Compound  Method  Remark  Result
Pd substituting for one Co atom 1.9 Å beneath the (0001) surface of ferromagnetic Co  rev-vdW-DF2  -  h_Pd above the clean-surface top atomic plane -1.93 Å; Pd displacement from the ideal lattice site 0.01 Å; shortest Pd–Co distance 2.50 Å; atoms-in-molecules (AIM) charge of palladium -0.42 e; Δm of the slab -0.9 μ_B; max. host atom displacement 0.10 Å
gas-phase dissociation Ge(NMe2)2 → Ge(NMe2) + NMe2  CCSD(T)//ωB97X-D3(BJ)  not checked against measurements  bond dissociation energy D_0 2.97 eV